1. TaSnSe4 (P-3m1), Bi substituting for Ta, 1 in 4: DFT (LDA) N(E) within ~0.4 eV of EF 0.225 states/eV per atom
2. AgCu2Sn (P2_1/m), neutral silver-site vacancy (VAg), 32-atom host supercell: r2SCAN+rVV10 N(E) within ~0.4 eV of EF 0.256 states/eV per atom